[DFT-PBEsol] monoclinic Pt2SiGe2 in Cm, no. 8: V/N = 18.1 A^3/atom
[DFT-PBEsol] rhombohedral ZnRh2Ba2 in R-3m, no. 166, under biaxial strain of -2.4% in the (0001) plane: V/N = 30.7 A^3/atom